Compound; Symmetry; Case; Functional; Shear modulus [GPa]; Young's modulus [GPa]
CsNbO3; P4mm; -; r2SCAN+rVV10; 32.7; 85.5
NaYBr4; P2/m; -; PBE; 2.3; 6
cubic VRe; Pm-3m, no. 221; -; PBE; 141; 363
hexagonal LuRuGe; P-62m, no. 189; -; r2SCAN; 86; 216
hexagonal ZrCo3BeB; P6/mmm, no. 191; no spin; r2SCAN; 128; 321
Ru2VGa; Fm-3m; -; r2SCAN; 131; 337
orthorhombic ordered W0.75Mo0.25Si2; C222, no. 21; -; r2SCAN; 132.4; 334
WFeC; Pnma; -; r2SCAN; 135.9; 353
Ru2Cu; P-3m1; -; PBE; 120; 307
orthorhombic PtF2; Immm, no. 71; -; r2SCAN+rVV10; 34; 90
heterogenite-2H (CoO2H); -; -; PBE; 76; 204
tetragonal ScCoAl5; P4/mmm, no. 123; -; r2SCAN; 81; 195